When a supported Bi_5 cluster on bare MgO(100) (most stable structure located, not reacted with the substrate) is calculated with rev-vdW-DF2 (remark: the same calculation in r2SCAN+rVV10 missed its lab check), the island binding energy per atom with respect to well-separated adatoms (> 0 if bound) is 1.74 eV, the ΔE for detaching one adatom to infinite separation on the surface is 1.21 eV, the mean adsorption energy per atom relative to free atoms (positive = exothermic) is 2.27 eV and the E_3 + E_2 − EN (adsorbed clusters, N the total number of atoms) is 1.73 eV.

We ran HSE06+D3(BJ)//r2SCAN+rVV10 on the Nb_6 cluster on α-cristobalite SiO2(101) (2.4 OSiMe3/nm², 2.4 OH/nm²) (most stable structure located, not reacted with the substrate) (remark: the same calculation in r2SCAN+rVV10 missed its lab check; an atom lies within the surface; may include a change of the surface itself; rests on an intact structure that is metastable against reacting with the surface) and found that its island binding energy per atom with respect to well-separated adatoms (> 0 if bound) is 2.94 eV.

When a 2-atom Ru cluster on bare GaN(10-10) (lowest form found, unreacted with the surface) is calculated with HSE06+D3(BJ)//r2SCAN+rVV10 (remark: the same calculation in r2SCAN+rVV10 missed its lab check; the intact adatom is only metastable), the island binding energy per atom with respect to well-separated adatoms (> 0 if bound) is 0.91 eV and the ΔE for detaching one adatom to infinite separation on the surface is 1.81 eV.

When a supported Ni_3 cluster on bare AlN(10-10) (most stable structure located, not reacted with the substrate) is calculated with rev-vdW-DF2 (remark: the same calculation in r2SCAN+rVV10 missed its lab check; a cluster changed between flat and heaped in this method; the heaped form may be barely stable, or a saddle), the island binding energy per atom with respect to well-separated adatoms (> 0 if bound) is 0.66 eV and the ΔE for detaching one adatom to infinite separation on the surface is 0.99 eV.

When a 3-atom Ta cluster on bare C54-TiSi2(001) (lowest form found, including any reaction with the surface) is calculated with DFT (PBEsol) (remark: the same calculation in r2SCAN+rVV10 missed its lab check; may include a change of the surface itself; it reacts with the surface, and a lower structure may well be missing; the thin slab distorts; the surface is metastable, as it has a lower form), the island binding energy per atom with respect to well-separated adatoms (> 0 if bound) is -0.64 eV, the formation energy per metal atom (reference: bulk metal) is 0.21 eV and the mean adsorption energy per atom relative to free atoms (positive = exothermic) is 8.73 eV.

When a cluster of 4 ruthenium atoms on the otherwise adsorbate-free (110) face of rutile TiO2 (most stable structure located, not reacted with the substrate) is calculated with DFT (PBEsol) (remark: the same calculation in r2SCAN+rVV10 missed its lab check; the intact adatom is only metastable; depends on the slab's thickness), the island binding energy per atom with respect to well-separated adatoms (> 0 if bound) is 1.51 eV and the ΔE for detaching one adatom to infinite separation on the surface is 2.69 eV.

We ran rev-vdW-DF2 on an adsorbed manganese cluster of 6 atoms on single-layer MoSe2 (most stable structure located, not reacted with the substrate) (remark: the same calculation in r2SCAN+rVV10 missed its lab check; its magnetic state differs between methods) and found that its island binding energy per atom with respect to well-separated adatoms (> 0 if bound) is 1.16 eV and its mean adsorption energy per atom relative to free atoms (positive = exothermic) is 1.89 eV.

We ran DFT (PBEsol) on Ag_4 supported on the 0.5 ML (2×1) phase of O chemisorbed in the threefold hollows of Mo(110) (most stable structure located, not reacted with the substrate) (remark: the same calculation in r2SCAN+rVV10 missed its lab check; a larger cell may hold a lower, longer shape) and found that its island binding energy per atom with respect to well-separated adatoms (> 0 if bound) is 0.07 eV, its ΔE for detaching one adatom to infinite separation on the surface is -0.33 eV, its formation energy per metal atom (reference: bulk metal) is 0.68 eV and its mean adsorption energy per atom relative to free atoms (positive = exothermic) is 2.40 eV.

We ran r2SCAN+rVV10 on a 3-atom In cluster on bare GaAs(110) (lowest form found, unreacted with the surface) (remark: this method missed its lab check; the flat form isn't level) and found that its island binding energy per atom with respect to well-separated adatoms (> 0 if bound) is 0.23 eV, its ΔE for detaching one adatom to infinite separation on the surface is 0.43 eV and its mean adsorption energy per atom relative to free atoms (positive = exothermic) is 2.30 eV.

We ran r2SCAN+rVV10 on a supported In_2 cluster on bare TaC(100) (most stable structure located, not reacted with the substrate) (remark: this method missed its lab check) and found that its island binding energy per atom with respect to well-separated adatoms (> 0 if bound) is 0.27 eV, its ΔE for detaching one adatom to infinite separation on the surface is 0.54 eV and its mean adsorption energy per atom relative to free atoms (positive = exothermic) is 2.74 eV.

We ran RPBE on a 4-atom Zn cluster on TiN(111), with a full layer of NH in the places of the next N (lowest form found, unreacted with the surface) (remark: the same calculation in r2SCAN+rVV10 missed its lab check; a cluster changed between flat and heaped in this method; an idealized termination) and found that its island binding energy per atom with respect to well-separated adatoms (> 0 if bound) is 0.12 eV, its formation energy per metal atom (reference: bulk metal) is 0.62 eV and its mean adsorption energy per atom relative to free atoms (positive = exothermic) is 0.12 eV.

When a 2-atom Mn cluster on Si(100)-(2×1), with one H on each dimer atom (lowest form found, including any reaction with the surface) is calculated with DFT (PBEsol) (remark: the same calculation in r2SCAN+rVV10 missed its lab check; an atom lies within the surface; the lowest form lies wholly beneath the top layer; it reacts with the surface, and a lower structure may well be missing), the island binding energy per atom with respect to well-separated adatoms (> 0 if bound) is 0.15 eV and the mean adsorption energy per atom relative to free atoms (positive = exothermic) is 3.14 eV.